Calculated properties

Q: What does SevenNet-0 (machine-learned potential) give for the Al-Zn compound AlZn3 (P6_3/mmc)?
A: The elastic Debye temperature is 195.6 K.

Q: What does PBEsol give for AlIn2GaO6 (R3)?
A: The elastic Debye temperature is 537.2 K.

Task: estimate the PET-MAD-S 1.6 (machine-learned potential) result for TeMoO6 (P4/mmm).
Answer: elastic Debye temperature 711.6 K

Q: What does PET-OMat-S (machine-learned potential) give for the Dy-Lu-Zn compound DyLuZn17 (R3m)?
A: The elastic Debye temperature is 309.7 K.

Q: What does PBE give for the tin silicide SnSi (F-43m)?
A: The elastic Debye temperature is 317.8 K.

Q: What does PBEsol give for YSiGeTaO8 (I-4)?
A: The elastic Debye temperature is 533.1 K.

Q: What does PBE give for SiGeC2 (P-4m2)?
A: The elastic Debye temperature is 873.0 K.

Task: estimate the GFN1-xTB (tight binding) result for Ti4CN3 (Pm-3m).
Answer: elastic Debye temperature 735.2 K

Q: What does r2SCAN give for CsGaS2-mC16 (C2/c)?
A: The elastic Debye temperature is 160.2 K.

Q: What does LDA give for the tin germanide SnGe (F-43m)?
A: The elastic Debye temperature is 261.8 K.

Q: What does MACE-MPA-0+D3(BJ) (machine-learned potential) give for GdGaO3 (R3c)?
A: The elastic Debye temperature is 344.4 K.

Task: estimate the PBE result for Si3GeN4O2 (P1).
Answer: elastic Debye temperature 722.1 K

Task: estimate the PBEsol result for Cs3KF4 (Pm-3m).
Answer: elastic Debye temperature 187.7 K

Task: estimate the PET-MAD-S 1.6 (machine-learned potential) result for CuAu-I-type Ga2SbAs.
Answer: elastic Debye temperature 284.1 K

Task: estimate the MACE-MPA-0 (machine-learned potential) result for MgSn3Se4 (Pm-3m).
Answer: elastic Debye temperature 212.3 K

Task: estimate the PBE result for the scandium indium nitride Sc3InN4 (Pm-3m).
Answer: elastic Debye temperature 706.5 K

Task: estimate the PET-MAD-S 1.6 (machine-learned potential) result for the scandium aluminum nitride Sc3Al2N5 (C2/m).
Answer: elastic Debye temperature 958.0 K

Task: estimate the Stillinger-Weber (force field) result for Cd4Te3S (P-43m).
Answer: elastic Debye temperature 212.4 K

Q: What does LAK give for the Al-Pb compound AlPb3 (Pm-3m)?
A: The elastic Debye temperature is 94.18 K.

Task: estimate the PET-MAD-S 1.6+D3(BJ) (machine-learned potential) result for Cd4Te3Se (P-43m).
Answer: elastic Debye temperature 156.5 K

Q: What does SevenNet-l3i5 (machine-learned potential) give for Na4SiGeS6 (Cm)?
A: The elastic Debye temperature is 246.4 K.

Q: What does MACE-MPA-0 (machine-learned potential) give for MgZnSnGeO6 (R3)?
A: The elastic Debye temperature is 472.1 K.

Q: What does PBE give for Na4BrF3 (Pm-3m)?
A: The elastic Debye temperature is 337.6 K.

Q: What does PBEsol give for the tungsten tin telluride WSnTe4 (Imma)?
A: The elastic Debye temperature is 147.3 K.